Simulation summary

* glassy InGaZnO4, Ga atom (bonded to 5 O; 3.80 Å from the defect) at an O vacancy holding one H (charge +1; as H on metal; the missing O was bonded to 2 In and 1 Ga; nearest metals Ga at 1.8 Å, In at 2.2 Å, In at 3.0 Å, Ga at 3.7 Å and Ga at 3.7 Å): LAK on r2SCAN geometries (remark: such values missed their lab check; a learned potential made the glass) ⁷¹Ga NMR quadrupolar coupling parameter C_Q 13.9 MHz